Simulation summary

Within revTPSS, GeSi5C5Sn in P3m1 (+1% biaxial strain in the (0001) plane) is found to have a density of states within about 0.4 eV of the Fermi level of 0.112 states/eV per atom.

TiNb₃Ir₈ in P4̄m2 was studied in optB88-vdW, where its density of states within about 0.4 eV of the Fermi level equals 1.248 states/eV per atom.

Within GFN1-xTB (tight binding), HfZrTi₂Se₈ in Pmm2 ((001) plane strained biaxially by -2%) (remark: doubtful: it relaxed to a cell whose proportions differ from the given one's by over 8%) is found to have a density of states within about 0.4 eV of the Fermi level of 0.915 states/eV per atom, an energy relative to the unstrained cell of 9.224 meV/atom and a mean in-plane stress, positive in tension of -2.978 GPa.

TiNbC₂ in Fd3̄m was studied in r²SCAN, where its density of states within about 0.4 eV of the Fermi level equals 0.304 states/eV per atom and its energy relative to the R-3m order equals 0.051 meV/atom.